First-principles data

amorphous In-Ga oxide (In:Ga = 1:2), In atom (with a share of the trapped electrons; neighbours O at 2.10, 2.10 and 2.17 Å; nearest metal Ga at 2.50 Å; 4.76 Å from the defect) at interstitial H (charge -1; as a hydroxyl; nearest metals Ga at 2.3 Å, Ga at 2.4 Å, Ga at 2.6 Å, Ga at 3.0 Å and In at 3.3 Å) by HSE06 ΔSCF on r2SCAN geometries (remark: not checked against measurements; a learned potential made the glass; metals trap two of the electrons, and in HSE06 such forms are almost never as stable as charge +1; without the cell's charged background, about 0.2 eV higher per unit of positive charge) -> ΔEB(In 3d) with respect to the pristine-film In average -0.14 eV
non-crystalline In–Ga–Zn oxide with [In]:[Ga]:[Zn] = 3:2:1, In atom (with a share of the trapped electrons; neighbours O at 2.15, 2.23, 2.24, 2.26 and 2.61 Å; nearest metal In at 3.12 Å; 4.34 Å from the defect) at interstitial H (charge -1; as a hydroxyl; nearest metals Ga at 2.5 Å, In at 2.6 Å, Zn at 2.6 Å, Zn at 3.0 Å and In at 3.1 Å) by r2SCAN ΔSCF (remark: not checked against measurements; a learned potential made the glass; it may ionize in a larger cell; metals trap two of the electrons, and in HSE06 such forms are almost never as stable as charge +1; includes a lasting rearrangement of the glass; without the cell's charged background, about 0.2 eV higher per unit of positive charge) -> ΔEB(In 3d) with respect to the pristine-film In average -0.32 eV
non-crystalline In–Ga–Zn oxide with [In]:[Ga]:[Zn] = 10:1:1, In atom (with a share of the trapped electrons; neighbours O at 2.13, 2.14, 2.15 and 2.33 Å; nearest metal In at 2.74 Å; 4.39 Å from the defect) at interstitial H (charge -1; as a hydroxyl; nearest metals Ga at 2.4 Å, In at 2.6 Å, In at 2.7 Å, In at 2.7 Å and In at 3.2 Å) by HSE06 ΔSCF on r2SCAN geometries (remark: not checked against measurements; a learned potential made the glass; metals trap two of the electrons, and in HSE06 such forms are almost never as stable as charge +1; includes a lasting rearrangement of the glass; without the cell's charged background, about 0.2 eV higher per unit of positive charge) -> ΔEB(In 3d) with respect to the pristine-film In average -0.33 eV
amorphous indium-zinc oxide (1:3 In:Zn), metal with a share of the trapped electrons at an O vacancy (charge 0) by LAK ΔSCF on r2SCAN geometries (remark: not checked against measurements; a learned potential made the glass; most sites may ionize in a larger cell; some sites include a lasting rearrangement of the glass) -> In 3d binding energy minus its mean value in the defect-free film (averaged over 23 In sites) -0.38 eV, ΔEB(In 3d) relative to the In average in the defect-free film (minimum of 23 In sites) -0.88 eV, maximum ΔEB(In 3d) over 23 In-occupied sites, referenced to the mean for In in the defect-free film 0.09 eV, In 3d ΔBE spread (1σ over the 23 selected sites that are In) 0.25 eV, mean In 3d core-level binding-energy shift over the 3 sites bonded to 3 O (relative to the In mean in the defect-free film) -0.52 eV, mean In 3d core-level binding-energy shift over the 15 sites bonded to 4 O (relative to the In mean in the defect-free film) -0.36 eV